Computed values

Compound	Symmetry	Theory	Remark	Magnetic moment [μB/atom]
tellurium	Pm-3m, cubic	r2SCAN+rVV10	-	0.00
Sn3Ta4O13	R3m, rhombohedral	r2SCAN	-	0.00
antiperovskite Sr3GeO	Pnma, orthorhombic	r2SCAN	-	0.00
NaHg4	I4/m, tetragonal	r2SCAN	-	0.00
K7Ba5Cu7O12	Cm, monoclinic	HSE06	-	0.00
LiAlP2Se6	P-31c	HSE06+D3	-	0.00
ThMgSbN	P4/nmm, tetragonal	r2SCAN	-	0.00
TiTaO3N	P21	r2SCAN	-	0.00
Ba2AgSc2Ge2VO12	I41/acd, tetragonal	r2SCAN	-	0.00
Ba2Y9P8	P-3m1, trigonal	r2SCAN+rVV10	the magnetic order is undecided	0.03
Hf2TiB6	P6/mmm	r2SCAN	-	0.00
Ag3Sn4SiP6	I-42m, tetragonal	r2SCAN	-	0.00